Q: What does RPBE give for Cl at the asymmetric 60° grain boundary (-9 3 4)/(-5 -1 20) in C11b MoSi2 (lowest-energy structure located, 3.32 solutes per nm²) (remark: not checked against measurements; the solute changed the boundary's structure; counted from an added atom in the bulk, though it's lower there on a host's site; may not be converged with the cell's size; a lower structure may exist)?
A: The segregation energy from an interstitial site in bulk MoSi2 (negative if bound) (mean per solute atom) is -7.15 eV.